DFT results

Task: estimate the hybrid DFT (HSE06) result for In2 Ir1 (C2/m) ((001) biaxial strain, ε∥ = +4.5%, ε⊥ = 0).
Answer: theoretical energy gap 0.00 eV